Computed values

NaAgO2 in C2/c by DFT-HSE06 -> calculated electronic band gap 1.89 eV
cubic Cs₂IInO₆ in Fm3̄m by DFT-HSE06 -> calculated electronic band gap 0.00 eV
monoclinic Co₂HO₆Sn in Cm by DFT-PBE -> calculated electronic band gap 0.00 eV
triclinic Hf₄O₁₃Ta₂ in P1̄ by DD-r2SCANH with spin-orbit coupling -> calculated electronic band gap 5.66 eV